Computed values

Be2Cd3Se2Te3 (R3m) was studied in DFT-PBEsol, where its volume per atom equals 26.9 Å^3/atom.

Within DFT-r2SCAN, CoFe3N4 (Amm2) is found to have a volume per atom of 9.3 Å^3/atom.

SbO2IF8 (P21/c) was studied in PET-MAD-S 1.6+D3(BJ) (machine-learned potential), where its lowest optical-branch frequency at the BZ center (negative for an imaginary mode) equals 37.19 cm^-1.

SrCd4O5 (C2/m) was studied in MACE-MPA-0 (machine-learned potential) (remark: without LO-TO splitting), where its highest Γ-point phonon frequency equals 418 cm^-1.